Within r²SCAN, Zr2TaMn (space group P4mm, No. 99) is found to have an ε1 at 633 nm of -0.07 and an ε2 at 633 nm of 27.